We ran rev-vdW-DF2 on the reaction Ti(N(CH3)2)4(g) + SiH4(g) → TiSi(s) + 4 CH3NCH2(g) + 4 H2(g) (remark: this method missed its lab check, putting depositions too far uphill) and found that its electronic reaction energy is 4.86 eV, its reaction free energy with each gas at 1 bar (200 °C) is 0.31 eV, its reaction free energy with each gas at 1 bar (300 °C) is -0.48 eV and its reaction free energy with each gas at 1 bar (400 °C) is -1.29 eV. When the reaction MoO2(acac)2(g) + 3 H2O(g) → Mo(s) + 7/2 C2H4(g) + 3 HCHO(g) + 3 O2(g) (acac: acetylacetonate) is calculated with r2SCAN+rVV10//rev-vdW-DF2 (remark: this method missed its lab check, putting depositions too far uphill), the electronic reaction energy is 20.12 eV, the reaction free energy with each gas at 1 bar (200 °C) is 15.30 eV, the reaction free energy with each gas at 1 bar (300 °C) is 14.43 eV and the reaction free energy with each gas at 1 bar (400 °C) is 13.57 eV.